HSE06 predicts that ZnNb2C [No. 194] (under biaxial strain of +1% in the (10-10) plane) has a wavenumber of the lowest-lying optical phonon at the Brillouin zone centre (negative if imaginary) of 67.23 cm^-1.

MACE-MPA-0+D3(BJ) (machine-learned potential) gives AlGa3NAs3 [No. 6] (under biaxial strain of +0.5% in the (001) plane) a wavenumber of the lowest-lying optical phonon at the Brillouin zone centre (negative if imaginary) of 65.52 cm^-1.